Calculated properties

Calculations on substitutional Ge on the P site in freestanding single-layer black phosphorus with HSE06 (remark: not checked against measurements) yield a formation energy when neutral (from diamond-structure Ge and black P) of 1.02 eV and a formation energy when neutral (with P from the monolayer itself and the rest from the elements) of 1.03 eV.